We ran PBEsol on tantalum monophosphide in I41md and found that its C44 is 122.4 GPa, its maximum phonon frequency at Γ (simulation cell) is 421.7 cm^-1, its νH is 0.251, its longitudinal wave speed cL in a polycrystal is 5.906 km s⁻¹, its polycrystalline transverse sound velocity is 3.407 km s⁻¹ and its Debye temperature from elastic constants is 452.0 K.